Br/Au(100) with 8.9 Br atoms nm⁻² adsorbed on the originally clean surface, removal of one surface atom as AuBr(g), 1.34 nm² surface cell / r²SCAN+rVV10 (remark: not checked against measurements; a rebuilt layer, which a real surface needn't reach; an upper bound) / ΔE_rem (minimum over sites found, any ligands supplied by the surface): 2.89 eV
rearranged form of fluorinated β-Ga2O3(010), with terminal F and bridging F, after replacing 0.7 O per nm² by 2 F each, removal of one surface atom as GaF3(g), 1.37 nm² surface cell / RPBE//r²SCAN+rVV10 (remark: not checked against measurements; an upper bound) / ΔE_rem (minimum over sites found, any ligands supplied by the surface): 1.71 eV